Calculated properties

* monoclinic Hg3Cd3Se2Te4 in Cm: r²SCAN+rVV10 (remark: doubtful: the gap is so narrow that the bands may be inverted) reciprocal of the direction-averaged inverse hole effective mass 0.075 m₀
* monoclinic ordered Cs1.5K0.5AuAs in Pm: HSE06 reciprocal of the direction-averaged inverse hole effective mass 1.348 m₀